Task: estimate the HSE06+D3(BJ) result for a 2D form of AlN.
Answer: electron affinity 2.1 eV

Q: What does DFT-PBEsol give for a Ge₂Sc₂SeTe₄(010) slab in Cm, No. 8 (thickness t = 8.6 Å)?
A: The electron affinity is 4.0 eV.

Q: What does r2SCAN+D3(BJ) give for a hexagonal LaCl₃(0001) slab (thickness t = 6.6 Å)?
A: The electron affinity is 3.3 eV.

Task: estimate the optB88-vdW result for a sheet of ZnAlGaP2I2 (remark: doubtful).
Answer: electron affinity 3.7 eV

Q: What does HSE06@PBE give for a Zn₃STe₂(010) slab in Cm, No. 8 (thickness t = 18.9 Å)?
A: The electron affinity is 3.7 eV.

Q: What does DFT-PBE give for a K₂BrI(110) slab in P4/mmm, No. 123 (thickness t = 8.9 Å)?
A: The electron affinity is 2.0 eV.

Task: estimate the PW91 result for a CaZn₂AsSb(112̄0) slab in P3m1, No. 156 (thickness t = 8.5 Å).
Answer: electron affinity 3.4 eV

Q: What does DFT-PBEsol give for the (11-20) surface of In3PSb2 in P3m1 (8.9 Å film)?
A: The electron affinity is 3.9 eV.

Task: estimate the DFT-HSE06 result for a CuTaS₃(001) slab in Pnma, No. 62 (thickness t = 17.5 Å).
Answer: electron affinity 5.0 eV

Q: What does DFT (LDA) give for the (010) surface of Ge2SiN4 in P21/m (7.6 Å film)?
A: The electron affinity is 5.2 eV.

Experimentally, Si3N4 (amorphous) has an electron affinity of 2 eV.
Task: estimate the DFT-PBEsol result for a beta-Si₃N₄(0001) slab (thickness t = 4.4 Å).
Answer: electron affinity 4.7 eV

Task: estimate the r2SCAN+D3(BJ) result for an YIn₂GaN₄(010) slab in Cm, No. 8 (thickness t = 3.6 Å).
Answer: electron affinity 2.5 eV

In experiments on GaSe (phase not stated), the electron affinity is 3.35 eV.
Q: What does rev-vdW-DF2 give for a sheet of γ-GaSe in R3m (2 layers)?
A: The electron affinity is 4.3 eV.

Q: What does DFT-PBE give for a K₃BrI₂(101̄0) slab in P3̄m1, No. 164 (thickness t = 4.3 Å)?
A: The electron affinity is 2.2 eV.

Task: estimate the DFT-PBEsol result for a GeSi₂N₄(010) slab in P2₁/m, No. 11 (thickness t = 7.4 Å).
Answer: electron affinity 4.8 eV

Q: What does DFT-PBE give for a 2D form of Ge₂SSe?
A: The electron affinity is 3.4 eV.

In experiments on ZnO (phase not stated), the electron affinity is 4.1 eV (from conduction band level).
Q: What does DFT-PBEsol give for a zinc blende ZnO(110) slab (thickness t = 6.4 Å)?
A: The electron affinity is 4.7 eV.

Q: What does LAK give for a (010)-cut slab of ScInN₂ (thickness ~9 Å, Y replacing the outermost Sc atoms)?
A: The electron affinity is 1.9 eV.

Task: estimate the DFT-PBEsol result for a rock salt NaF(001) slab (thickness t = 11.6 Å).
Answer: electron affinity 1.0 eV

Task: estimate the PBE0@PBE result for a 2D form of Mo₄SeS₃Te₄ (remark: doubtful).
Answer: electron affinity 4.0 eV

Q: What does DFT-PBEsol give for a CaZrS₃(010) slab in Pnma, No. 62 (thickness t = 5.5 Å)?
A: The electron affinity is 4.4 eV.

Task: estimate the PBE+D3 result for a MgZnO₂(101̄0) slab in R3̄m, No. 166 (thickness t = 4.4 Å).
Answer: electron affinity 3.3 eV

Task: estimate the DFT-PBE result for a WTiO₄(001) slab in P2₁/c, No. 14 (thickness t = 5.0 Å).
Answer: electron affinity 4.4 eV

Task: estimate the HSE06@PBE result for a GaAlSb₂(112̄0) slab in R3m, No. 160 (thickness t = 8.7 Å).
Answer: electron affinity 3.8 eV